Task: estimate the DFT-r2SCAN result for O substituting for B in AlB2-type TiB2 (P6/mmm) (1 in 16).
Answer: lattice constant a 3.041 Å, lattice constant c 3.237 Å, mean distance from the doped site to its 3 nearest neighbours 1.784 Å and change in volume per atom 1.841 %

Task: estimate the PET-OMat-S (machine-learned potential) result for the neutral B vacancy (V_B) (site 2 of 2) in hexagonal Rh6B2Sn3Bi2 (P-62m, No. 189) (26-atom supercell, referenced to the pure elements).
Answer: formation energy 1.5 eV

Q: What does MACE-MPA-0 (machine-learned potential) give for the (100) surface of FeCoPt (I4mm) (5.3 Å film)?
A: The surface energy is 1.8 J/m2.

Q: What does PET-MAD-S 1.6+D3(BJ) (machine-learned potential) give for monoclinic ordered SnMoS2.5Se1.5 (Cm, No. 8)?
A: The shear modulus (Hill average) is 20.22 GPa, the Young's modulus (Hill average) is 51.14 GPa and the Poisson's ratio (Hill average) is 0.265.

Task: estimate the HSE12s result for an orthorhombic Zn3S2Se(110) slab (Cmc21, No. 36) (t_film = 11.3 Å).
Answer: ionization potential 6.8 eV

Q: What does DFT (LDA) give for the neutral O self-interstitial (O_i) in trigonal TeP2O6F2 (P-3, No. 147) (33-atom supercell, referenced to the pure elements) (remark: doubtful: it includes the strain energy of another functional's geometry)?
A: The formation energy is 1.2 eV.

Q: What does DFT-PBEsol give for S on the Cl site (S_Cl) (site 2 of 2) in rhombohedral RbYIn2Cl6 (R3, No. 146) (1 of 24 replaced)?
A: The substitution energy is 2.0 eV.

Task: estimate the DFT-r2SCAN result for a tetragonal Hf3Mn2Pd(101) slab (P4/mmm, No. 123) (t_film = 9.0 Å).
Answer: surface energy 1.9 J/m2

Task: estimate the DFT-r2SCAN result for Pb on the Sb site (Pb_Sb) in tetragonal TiPd5Sb (P4/mmm, No. 123) (1 of 4 replaced).
Answer: density of states within about 0.4 eV of the Fermi level 0.535 states/eV per atom

Q: What does DFT-HSE06 give for a tetragonal Mg4Pd5Au(110) slab (P4/mmm, No. 123) (t_film = 4.5 Å)?
A: The calculated band gap is 0.0 eV.

Q: What does DFT-r2SCAN give for the neutral Sr self-interstitial (Sr_i) in monoclinic Sr3Au4Al2 (C2/m, No. 12) (27-atom host supercell)?
A: The density of states within about 0.4 eV of the Fermi level is 0.507 states/eV per atom.

Q: What does DFT-HSE06 give for a monoclinic GaAl2PSb2(010) slab (Cm, No. 8) (t_film = 6.3 Å)?
A: The calculated smallest direct gap is 0.973 eV.

Task: estimate the DFT-PBEsol result for tetragonal Sc2HfGa (P4/mmm, No. 123).
Answer: elastic constant C33 111.1 GPa, elastic constant C44 83.90 GPa, Poisson's ratio (Hill average) 0.244, longitudinal speed of sound in a polycrystal 4.731 km/s, transverse speed of sound in a polycrystal 2.754 km/s and elastic Debye temperature 333.6 K

When Cu2ZnSiSe4 (Pmn21) is measured, the band gap is 2.15 eV (wurtz-stannite, indirect, E perpendicular to c, extrapolated to 0 K).
Task: estimate the r²SCAN+D4 result for wurtzite-stannite copper zinc silicon selenide.
Answer: calculated widest gap near the Fermi level 0.974 eV and calculated gap between filled and empty levels 0.974 eV

Task: estimate the DFT-r2SCAN result for a trigonal CaIr2O6(11-20) slab (P-31m, No. 162) (t_film = 10.5 Å).
Answer: mean distance to the nearest neighbour 1.953 Å, distance between the film's outermost nuclei 9.708 Å and shortest distance between two atoms 1.793 Å

Q: What does DFT-r2SCAN give for zinc orthosilicate phase II?
A: The median energy of the optical transitions is 11.63 eV.